Q: What does r2SCAN give for hexagonal Ni16Zr3Tb5As12 (space group P-62m)?
A: The electrons per atom (filled shells, Tb 5d) is 2.4, the band centre from the Fermi level (filled shells, Tb 5d) is -3.21 eV, the electrons per atom (filled shells, Zr 4d) is 3.3, the band centre from the Fermi level (filled shells, Zr 4d) is -3.12 eV, the electrons per atom (filled shells, Ni 3d) is 8.9 and the band centre from the Fermi level (filled shells, Ni 3d) is -2.09 eV.

Q: What does r²SCAN+rVV10 shifted to the HSE06 gap give for Mn2PS6 (space group P-31m)?
A: The refractive index at long wavelengths is 4.88, the electronic permittivity is 23.8, the refractive index at 589 nm is 3.73, the birefringence at long wavelengths is 2.271, the birefringence at 589 nm is 0.195 and the onset of direct absorption at 1 per μm is 0.37 eV.

Q: What does r2SCAN give for tetragonal NiTa4Si (space group P4/mcc)?
A: The quadrupole coupling size (Ni) is 19.8 MHz, the highest NQR line (Ni) is 9.90 MHz, the field gradient Vzz (Si) is 3.45 ×10²¹ V/m² and the field gradient's asymmetry (Si) is 0.00.

Task: estimate the r2SCAN result for hexagonal Fe3Cr3GeAs2 (space group P-62m).
Answer: mean Bader charge (Cr) 0.87 e, mean Bader charge (Fe) 0.13 e, mean Bader charge (Ge) -0.74 e and mean Bader charge (As) -1.14 e